A Ge dopant on a Si site (Ge_Si) (next to 1 Ir, 4 Ni and 4 Pd) in Ni2PdIrSi2 in P4mm, no. 99 (site fraction 1/8) was studied in DFT-PBEsol, where its substitution energy E_sub equals 0.8 eV.